Computed values

| formula | space group | method | remark | net magnetic moment μ [μB/atom] |
|---|---|---|---|---|
| LiMnPtSi (lithium manganese platinum silicide) | F-43m, cubic | DFT (r2SCAN) | - | 1.0 |
| intermetallic LuMnNi3Cu | R3m, rhombohedral | DFT (r2SCAN) | - | 0.8 |
| P1 Te2 Ti2 | R-3m, rhombohedral | r2SCAN+D3 | - | 0.0 |
| LaPaSe4 (lanthanum protactinium selenide) | P2/m, monoclinic | r2SCAN+rVV10 | - | 0.0 |
| LaNd2Ta3O12 (lanthanum neodymium tantalum oxide) | Cmc21, orthorhombic | DFT (r2SCAN) | 4f moments left out | 0.0 |
| LiNiCo3O8 | R-3m | DFT (r2SCAN) | the magnetic order is undecided | 0.0 |
| Cs2Zn3S4 | Ibam | r2SCAN+rVV10 | - | 0.0 |
| KAlGe (potassium aluminum germanide) | P4/nmm, tetragonal | DFT (r2SCAN) | - | 0.0 |
| Fe1 Ge1 N2 | Pna21, orthorhombic | DFT (r2SCAN) | - | 0.0 |
| AgF2 (silver fluoride) | Pbca, orthorhombic | hybrid DFT (HSE06) | - | 0.0 |
| As2 O6 Pb1 | P-31m, trigonal | r2SCAN+rVV10 | - | 0.0 |
| InNbI6 (indium niobium iodide) | R-3, rhombohedral | r2SCAN+rVV10 | - | 0.0 |